Simulation summary

Formula  Symmetry  Case  Functional  Intragrain lattice thermal conductivity along a for a grain size of 100 nm [W/(m K)]  Phonon thermal conductivity in the b direction inside one 100 nm grain [W/(m K)]  Intragrain lattice thermal conductivity along c for a grain size of 100 nm [W/(m K)]
Bi1 In2 Se4  P4/nnc  at 300 K  r²SCAN+rVV10  0.96  0.96  1.7